1. Ti4VGa5 [P4/mmm], (110) surface, 3.9 Å film: PBEsol surface formation energy 1.6 J/m^2
2. (100)-oriented AlPdCaSi2 surface [No. 119], 6.1 Å film: PBEsol (remark: doubtful) electronic density of states near the Fermi level (within about 0.2 eV) 0.497 states/eV per atom